DFT results

crystal  symmetry  case  expt.  functional  remark  E_vac − E_CBM [eV]
Ruddlesden–Popper KLaTiO4  -  (100) facet, d_slab = 3.8 Å  -  r2SCAN+rVV10  -  1.5
Si3H  -  sheet, with Cl for the outermost H  -  DFT (PBE)  -  4.8
Ga3SeS2  C2/m, monoclinic  two-dimensional crystal, 3 monolayers  -  r2SCAN+rVV10  -  3.9
InGa2PAs2  P3m1, trigonal  (11-20) facet, d_slab = 6.2 Å  -  DFT (PBE)  -  4.6
Au2O3  Fdd2, orthorhombic  (010) facet, d_slab = 6.4 Å  -  DFT (PBEsol)  -  6.4
Pb3Sn2S5  C2/m  (010) surface, 8.4 Å film  -  DFT (PBE)  -  3.4
Al2In2BP5  Cm, monoclinic  (010) facet, d_slab = 5.8 Å  -  DFT (PBE)  -  4.9
ordered In0.2Ga0.8Sb  R3m, rhombohedral  (11-20) facet, d_slab = 8.8 Å  -  PBE+D3  -  3.9
Ga2AlAs3  Imm2, orthorhombic  (010) facet, d_slab = 6.0 Å  -  MS2  -  5.0
BiSb5Se3Te6  Cm, monoclinic  two-dimensional crystal, 2 monolayers  -  DFT (LDA)  -  4.5
WSSe  P-3m1  sheet, 4 layers  -  DFT (LDA)  -  3.9
GaAlO3  R3c, rhombohedral  (11-20) facet, d_slab = 9.9 Å  -  HSE06@PBE  -  4.6
ordered Mg0.25Zn0.75O  P3m1, trigonal  (11-20) facet, d_slab = 4.9 Å  -  PBEsol+D3(BJ)  -  3.8
orthorhombic MgSiN2  -  (010) facet, d_slab = 6.5 Å  -  DFT (PBE)  -  2.8
LiCoF4  P21/c, monoclinic  (010) facet, d_slab = 4.8 Å  -  DFT (r2SCAN)  not the ground state  7.1
chalcopyrite AgGaSe2  I-42d, tetragonal  (110) facet, d_slab = 6.3 Å  -  DFT (LDA)  -  4.6
β-Sn3N4  -  (0001) facet, d_slab = 6.9 Å  -  LAK  -  5.5
rhombohedral MoS2  -  two-dimensional crystal, 2 monolayers  MoS2 (P63/mmc): electron affinity = 4 eV  DFT (LDA)  doubtful  4.3
MgZr2O5  Cmcm, orthorhombic  (001) facet, d_slab = 5.2 Å  -  HSE06@PBE  -  1.6
ordered GeS0.2Te0.8  Cm, monoclinic  (010) facet, d_slab = 6.2 Å  -  DFT (PBE)  -  4.3
CdHgS2  P3m1  (11-20) surface, 8.3 Å film  -  DFT (PBEsol)  -  4.5
chalcopyrite CdGeAs2  -  (110) facet, d_slab = 16.8 Å  -  DFT (PBEsol)  -  4.4
W3SeS5  -  two-dimensional crystal  -  HSEsol  doubtful  3.4
Rb4HCl3  P4/mmm, tetragonal  (110) facet, d_slab = 16.2 Å  -  DFT (PBE)  -  0.8
InN  F-43m  (110) surface, 10.6 Å film  InN (P63mc): electron affinity = 5.8 eV  DFT (PBEsol)  -  4.9
MnWO4  P2/c, monoclinic  (001) facet, d_slab = 10.0 Å  -  PBE+U  -  4.2
Ge4SSeTe2  Cm, monoclinic  (010) facet, d_slab = 4.0 Å  -  DFT (PBEsol)  -  4.0
LaYO3  P3m1, trigonal  (11-20) facet, d_slab = 3.8 Å  -  DFT (PBE)  -  1.4
W2Mo2Se3STe4  -  two-dimensional crystal  -  DFT (r2SCAN)  doubtful  4.4
AlTaO4  Pbcn, orthorhombic  (010) facet, d_slab = 16.9 Å  -  AM05  -  3.7
Li4NH  I41/a  (001) surface, 7.4 Å film  -  DFT (r2SCAN)  -  1.3
ordered Hg0.5Zn0.5Se  R3m, rhombohedral  (11-20) facet, d_slab = 8.3 Å  -  hybrid DFT (HSE06)  -  4.2